{"compound": "SiF₃I* → SiF₂I* + F* on the Si-terminated Mo₅Si₃(110) surface", "method": "RPBE//rev-vdW-DF2", "remark": "the saddle is mainly another motion than the bond's breaking; the reactant is unbound in this method, so this means little", "activation energy (E_a) relative to the adsorbed reactant state [eV]": 1.05}
{"compound": "reaction ScCp2Cl* → ScCp2* + Cl* on Al/Sc-terminated Al3Sc(111) precovered with 6.9 CH3 per nm²", "system": "in-plane cell area 2.03 nm²", "method": "r2SCAN+rVV10//rev-vdW-DF2", "remark": "the same calculation in rev-vdW-DF2 missed its lab check on clean surfaces' barriers", "activation energy (E_a) relative to the adsorbed reactant state [eV]": 1.16, "E_a,app (from the gas-phase reactant) [eV]": 0.32}
{"compound": "dissociation of adsorbed Mo(N(CH₃)₂)3(NH₃) into adsorbed Mo(N(CH₃)₂)3(NH₂) and adsorbed H on Mo/N-terminated β-Mo₂N(001)", "method": "optB88-vdW//rev-vdW-DF2", "remark": "the same calculation in rev-vdW-DF2 missed its lab check; the barrier may be too low, as DFT didn't follow the whole path", "activation energy (E_a) relative to the adsorbed reactant state [eV]": 1.08}
{"compound": "reaction of adsorbed Hf(NH₂)F to give adsorbed Hf(HF)(NH) on a slab of HfN(100) terminated by Hf/N", "method": "optB88-vdW//rev-vdW-DF2", "remark": "the same calculation in rev-vdW-DF2 missed its lab check; the path's real top is probably higher; probably too high; only an estimate, as no saddle converged; a reactant or product has no intact minimum", "activation energy (E_a) relative to the adsorbed reactant state [eV]": 2.90}
{"compound": "the reaction Ru(dmpd)2* → Ru(CH3C(CH)CHC(CH2)CH3)(dmpd)* + H* on Ru(10-15) precovered with 5.9 NH per nm²", "system": "1.69 nm² cell, dmpd: 2,4-dimethylpentadienyl", "method": "RPBE//rev-vdW-DF2", "remark": "the layer rearranges into a higher form than its reference, and a lower one may exist; the search may have missed a lower arrangement of the layer; the reactant is unbound in this method, so this means little", "activation energy (E_a) relative to the adsorbed reactant state [eV]": 0.38}
{"compound": "MoCl₅* → MoCl₄* + Cl* on Mo(321) precovered with 10.8 H/nm²", "system": "in-plane cell area 1.11 nm²", "method": "rev-vdW-DF2", "remark": "this method missed its lab check on clean surfaces' barriers; it may split as it lands; the saddle has no imaginary mode on a rigid slab; the layer rearranges into a higher form than its reference, and a lower one may exist; further bonds break past the saddle", "activation energy (E_a) relative to the adsorbed reactant state [eV]": 0.25}
{"compound": "the reaction Ti(N(CH3)2)Cl* → Ti(N(CH3)2)* + Cl* on Si/Ti-terminated C54-TiSi2(131) (axes a < b < c)", "method": "optB88-vdW//rev-vdW-DF2", "remark": "the same calculation in rev-vdW-DF2 missed its lab check; the saddle has no imaginary mode on a rigid slab", "activation energy (E_a) relative to the adsorbed reactant state [eV]": 1.31}
{"compound": "reaction acac* → CH3CCHC(CH3)O* + O* on Al/Cu-terminated θ-CuAl2(101)", "system": "acac: acetylacetonate", "method": "rev-vdW-DF2", "remark": "this method missed its lab check", "activation energy (E_a) relative to the adsorbed reactant state [eV]": 0.41}
{"compound": "reaction Ni(CH2CHCH2)(Cp)* → Ni(CH2CHCH)(Cp)* + H* on Si-terminated NiSi2(111) precovered with 2.6 N(CH3)2 per nm²", "system": "in-plane cell area 1.15 nm²", "method": "rev-vdW-DF2", "remark": "this method missed its lab check on clean surfaces' barriers", "activation energy (E_a) relative to the adsorbed reactant state [eV]": 1.40, "E_a,app (from the gas-phase reactant) [eV]": 0.13}
{"compound": "reaction AlCpCl* → Al(Cp)* + Cl* on Al/Cu-terminated η2-CuAl(001) (axes b < c < a)", "method": "optB88-vdW//rev-vdW-DF2", "remark": "the same calculation in rev-vdW-DF2 missed its lab check", "activation energy (E_a) relative to the adsorbed reactant state [eV]": 0.23}
{"compound": "reaction Al(CH2CHCH2)(N(CH3)2)* → Al(N(CH3)2)* + CH2CHCH2* on Al-terminated NiAl(100)", "method": "RPBE//rev-vdW-DF2", "activation energy (E_a) relative to the adsorbed reactant state [eV]": 0.79}
{"compound": "decomposition of chemisorbed or physisorbed CH₂CCH to surface-bound CHCCH and H on Al/Ru-terminated RuAl(110)", "method": "rev-vdW-DF2", "remark": "this method missed its lab check", "activation energy (E_a) relative to the adsorbed reactant state [eV]": 0.71}
{"compound": "H elimination from adsorbed SiH₃N(CH₃)₂ to adsorbed SiH₂N(CH₃)₂ on Si-terminated CoSi₂(111) carrying 4.0 Cp/nm²", "system": "in-plane cell area 1.49 nm²", "method": "optB88-vdW//rev-vdW-DF2", "remark": "the same calculation in rev-vdW-DF2 missed its lab check on clean surfaces' barriers; an adsorbed state may be short-lived; the layer has a lower arrangement that the search missed; the saddle has no imaginary mode on a rigid slab; the layer rearranges into a higher form than its reference, and a lower one may exist", "activation energy (E_a) relative to the adsorbed reactant state [eV]": 1.31}
{"compound": "the reaction Mo(C6H6)2* → Mo(cyclo[CCHCHCHCHCH])(C6H6)* + H* on Si-terminated tetragonal MoSi2(112) precovered with 19.4 Mo per nm²", "system": "1.65 nm² cell", "method": "r2SCAN+rVV10//rev-vdW-DF2", "remark": "the same calculation in rev-vdW-DF2 missed its lab check on clean surfaces' barriers; the surface itself rearranges; an adsorbed state may be short-lived; the barrier may be far too high, as the path may not begin at the reactant's lowest pose", "activation energy (E_a) relative to the adsorbed reactant state [eV]": 1.68}
{"compound": "the reaction HF* → F* + H* on Si-terminated Mo3Si(110) precovered with 8.9 F per nm²", "system": "1.35 nm² cell", "method": "optB88-vdW//rev-vdW-DF2", "remark": "the same calculation in rev-vdW-DF2 missed its lab check on clean surfaces' barriers; the surface itself rearranges", "activation energy (E_a) relative to the adsorbed reactant state [eV]": 0.94, "activation energy of the reverse reaction from the separately adsorbed products [eV]": 1.36}
{"compound": "the reaction BH2OC(CH3)(CHC(CH3)(O))* → acac* + BH2* on Rh(111)", "system": "acac: acetylacetonate", "method": "r2SCAN+rVV10//rev-vdW-DF2", "remark": "the same calculation in rev-vdW-DF2 missed its lab check; a lower, chelated state may have been missed; the slab's lower magnetic state isn't used", "activation energy (E_a) relative to the adsorbed reactant state [eV]": 0.59}
{"compound": "surface reaction Ta(CH₃O)₄(NH)(ads) → Ta(CH₃OH)(CH₃O)₃N(ads) on N-terminated ε-TaN(10-11)", "method": "r2SCAN+rVV10//rev-vdW-DF2", "remark": "the same calculation in rev-vdW-DF2 missed its lab check", "activation energy (E_a) relative to the adsorbed reactant state [eV]": 1.29}
{"compound": "HCOOH* → HCOO* + H* on Ir(111) at a MeCp precoverage of 1.9 nm⁻²", "system": "in-plane cell area 1.61 nm²", "method": "rev-vdW-DF2", "remark": "this method missed its lab check on clean surfaces' barriers", "activation energy (E_a) relative to the adsorbed reactant state [eV]": 0.15, "activation energy of the reverse reaction from the separately adsorbed products [eV]": 0.79}
{"compound": "reaction Al(N(CH3)2)2F* → Al(N(CH3)2)F* + N(CH3)2* on Al-terminated D023-ZrAl3(110)", "method": "r2SCAN+rVV10//rev-vdW-DF2", "remark": "the same calculation in rev-vdW-DF2 missed its lab check", "activation energy (E_a) relative to the adsorbed reactant state [eV]": 0.88, "E_a,app (from the gas-phase reactant) [eV]": -2.46}
{"compound": "elementary step Si(CH₃)₂(N(C(CH₃)(NCH₃))(CH₃))* → Si(CH₃)(N(C(CH₃)(NCH₃))(CH₃))* + CH₃* on a Co(0001) slab", "method": "rev-vdW-DF2", "remark": "this method missed its lab check", "activation energy (E_a) relative to the adsorbed reactant state [eV]": 0.66}
{"compound": "reaction AlH(EtCp)* → AlH* + (EtCp)* on Al-terminated Ni2Al3(10-11)", "method": "r2SCAN+rVV10//rev-vdW-DF2", "remark": "the same calculation in rev-vdW-DF2 missed its lab check", "activation energy (E_a) relative to the adsorbed reactant state [eV]": 0.38}
{"compound": "SiCl₄(ads) → SiCl₃(ads) + Cl(ads) on Si-terminated IrSi(011), axes b < a < c, at an Ir precoverage of 19.1 nm⁻²", "system": "in-plane cell area 1.57 nm²", "method": "RPBE//rev-vdW-DF2", "remark": "the surface itself rearranges; the reactant is unbound in this method, so this means little", "activation energy (E_a) relative to the adsorbed reactant state [eV]": 0.55}
{"compound": "the reaction Ti(C6H6)2(NH3)* → Ti(C6H6)(NH3)* + C6H6* on N/Ti-terminated TiN(100)", "method": "RPBE//rev-vdW-DF2", "remark": "the path may rise further; only an estimate, as no saddle converged", "activation energy (E_a) relative to the adsorbed reactant state [eV]": 0.89}
{"compound": "reaction CH* → C* + H* on Si-terminated tetragonal WSi2(112) precovered with 4.8 Cl per nm²", "system": "in-plane cell area 1.24 nm²", "method": "r2SCAN+rVV10//rev-vdW-DF2", "remark": "the same calculation in rev-vdW-DF2 missed its lab check on clean surfaces' barriers; the surface itself rearranges", "activation energy (E_a) relative to the adsorbed reactant state [eV]": 1.94, "activation energy of the reverse reaction from the separately adsorbed products [eV]": 0.68, "transition-state destabilization relative to the clean surface, both energies referenced to the gas (positive = less stable) [eV]": 0.01}
{"compound": "the reaction SiF2I* → SiF2* + I* on Si-terminated ZrSi2(021) (axes c < a < b)", "method": "RPBE//rev-vdW-DF2", "activation energy (E_a) relative to the adsorbed reactant state [eV]": 0.38}
{"compound": "CoCl₂* → CoCl* + Cl* on I-precovered Co/Si-terminated CoSi(100) (5.1 I/nm²)", "system": "in-plane cell area 1.17 nm²", "method": "r2SCAN+rVV10//rev-vdW-DF2", "remark": "the same calculation in rev-vdW-DF2 missed its lab check on clean surfaces' barriers; the energy of spin polarization is rev-vdW-DF2's; the layer rearranges into a higher form than its reference, and a lower one may exist; the search may have missed a lower arrangement of the layer; the slab's lower magnetic state isn't used", "activation energy (E_a) relative to the adsorbed reactant state [eV]": 0.61, "activation energy of the reverse reaction from the separately adsorbed products [eV]": 0.52}
{"compound": "I loss from adsorbed AlI₃ to give AlI₂* and I* on the Al/Rh termination of RhAl(110) in the presence of preadsorbed Rh (15.8 atoms nm⁻²)", "system": "in-plane cell area 1.01 nm²", "method": "RPBE//rev-vdW-DF2", "remark": "the surface itself rearranges; a bond is so stretched that an adsorbate may be little more than its pieces; an adsorbed state may be short-lived; it may split as it lands; a ligand has nearly left the adsorbed molecule", "activation energy (E_a) relative to the adsorbed reactant state [eV]": 0.26}
{"compound": "the reaction SiClI2* → SiClI* + I* on Si/Ti-terminated Ti5Si3(0001)", "method": "r2SCAN+rVV10//rev-vdW-DF2", "remark": "the same calculation in rev-vdW-DF2 missed its lab check; run without spin, with rev-vdW-DF2's change with spin added; the program warned about an electronic state", "activation energy (E_a) relative to the adsorbed reactant state [eV]": 0.71}
{"compound": "loss of one H atom from adsorbed CH₃C(CH₂)NH₂ to the Pt(111) surface, leaving CH₃C(CH)NH₂* and H*", "method": "optB88-vdW//rev-vdW-DF2", "remark": "the same calculation in rev-vdW-DF2 missed its lab check", "activation energy (E_a) relative to the adsorbed reactant state [eV]": 1.01, "E_a,app (from the gas-phase reactant) [eV]": -0.97}